Simulation summary

| Formula | Case | Method | Remark | Segregation energy ΔE_seg from a bulk Rh substitutional site (negative if bound) [eV] |
|---|---|---|---|---|
| fcc Rh Σ3(112)[1-10] symmetrical tilt grain boundary with P solute | substituted for the most compressed Rh atom, one solute atom per 0.71 nm² of grain boundary | r2SCAN | this method missed its lab check | -0.04 |
| W at the coincidence interface of Rh(111) with N-terminated TiN(111) | substituting on the most compressed Rh site, one solute atom per 1.00 nm², matched at 16:13 surface cells, rotated by 13.9°, TiN strained by -0.4% and -0.4% | r2SCAN | not checked against measurements; an idealized interface, with no sites tried inside the TiN | -0.19 |